r2SCAN+rVV10, from the Fermi surface predicts that Ba3Ge3I2 [C2/m] has a ⟨ωp⟩ of 1.83 eV.
r2SCAN gives Ta2CdSr3O9 [P-3m1] an atomic volume of 14 Å³/atom.
r2SCAN gives ScHgCsSe3 [Cmcm] a total magnetic moment per atom of 0.0 μ_B/atom.
strained cells' stresses (r2SCAN+rVV10) gives BiSr3N [Pm-3m] a longitudinal modulus used as AMSET input of 105 GPa.